Crystal	Symmetry	System	measured	Functional	Remark	Result
TaMoSe3Te	P3m1	Sc substituting for Mo, 1 in 4	-	rVV10	-	substitution energy -0.59 eV
Hf2ZrW3N6	P-6	neutral W-on-Hf antisite defect (WHf) (site 2 of 2), 36-atom cell, from the pure elements	-	DFT (PBE)	doubtful: it includes the strain energy of another functional's geometry	defect formation energy 3.72 eV
TaWMoRu	F-43m	-	-	optB88-vdW	-	density of states within about 0.4 eV of the Fermi level 0.757 states/eV per atom
(110) bcc W surface	-	4.5 Å film	-	WC	-	density of states within about 0.2 eV of the Fermi level 0.962 states/eV per atom
Pt5InPb	P4/mmm	neutral In-on-Pt antisite defect (InPt) (12-fold site), 28-atom cell, from the pure elements	-	DFT (PBE)	-	defect formation energy -0.18 eV
CdZnIn4O8	F-43m	neutral native O interstitial (O_i), 28-atom cell, from the pure elements	-	PBE+D3	doubtful: it includes the strain energy of another functional's geometry	defect formation energy 1.76 eV
Cu3Pt	Pm-3m	Mn substituting for Cu, 1 in 24	-	DFT (PBEsol)	-	lattice constant a 3.675 Å; mean distance from the doped site to its 12 nearest neighbours 2.610 Å; change in volume per atom 0.533 %
K2AlF5	P4/mmm	-	-	PET-MAD-S 1.6 (machine-learned potential)	-	shear modulus (Hill average) 22.46 GPa; Young's modulus (Hill average) 55.83 GPa; elastic constant C11 64.19 GPa; elastic constant C12 14.74 GPa; elastic constant C13 14.18 GPa; elastic constant C33 123.6 GPa
Mg2TiSiO6	R3	neutral Mg-on-Ti antisite, 40-atom cell	-	RPBE	-	net spin moment of the cell 2 μB; largest spin moment on one atom 0.273 μB
TiO2	Pnma	neutral Li in an interstitial position (Li_i), 24-atom cell	undoped TiO2 (anatase, I41/amd): band gap 3.2 eV (bulk value)	DFT (PBE)	-	computed widest gap near the Fermi level 2.984 eV; computed gap between filled and empty levels 0.000 eV
BiInAsSb	R3m	neutral Bi-on-As antisite, 28-atom cell	-	DFT (PBEsol)	-	mean outward shift of the defect site's first shell of neighbours 0.218 Å; largest shift of a host atom 0.278 Å
(11-20) SnGeSTe surface	R3m	8.2 Å film	-	DFT (PBEsol)	-	computed band gap 0.65 eV
Ti4C3N	R-3m	S substituting for N, 1 in 4	-	DFT-LDA	-	density of states within about 0.4 eV of the Fermi level 0.234 states/eV per atom
low cristobalite (SiO2)	-	-	SiO2 (amorphous, fused silica): band gap 9.0 eV (298 K)	HSE06@PBE	-	computed widest gap near the Fermi level 7.404 eV; computed gap between filled and empty levels 7.404 eV
In2Al2P3As	Amm2	-	-	DFT (PBEsol)	-	volume 23.4 Å³/atom
CeB6	Pm-3m	-	ordered moment 0.7 μB (CaB6 type, for Ce, 1.3 K)	DFT (PBE)	-	largest spin moment on one atom 0.600 μB
SnSiGe2	P-4m2	neutral Sn-on-Si antisite defect (SnSi), 32-atom cell, from the pure elements	-	DFT-LDA	-	defect formation energy -0.08 eV
Cu2InGaO4	P-3m1	Sn atom occupying a Ga lattice site (SnGa), 1 in 4	-	DFT (PBE)	-	substitution energy 1.10 eV
In3Ga4AlN8	Pm	-	-	DFT (PBE)	-	energy of formation -0.31 eV/atom
TaNb3Mo2	P-3m1	-	-	SevenNet-0 (machine-learned potential)	-	volume 17.4 Å³/atom
WMoS4	-	2D slab	-	DFT (PBEsol)	-	lattice constant a 3.144 Å; lattice constant b 5.445 Å; height between the outermost atoms 3.126 Å
Ga2Te3	Cc	-	-	DFT (PBE)	-	shortest distance between two atoms 2.593 Å
BaAg2SnSe4	I222	-	-	DFT (PBE)	-	energy of formation -0.74 eV/atom
GeSi5	P-3m1	C substituting for Ge, 1 in 6	-	HSE06@PBE	-	computed widest gap near the Fermi level 1.109 eV; computed gap between filled and empty levels 1.109 eV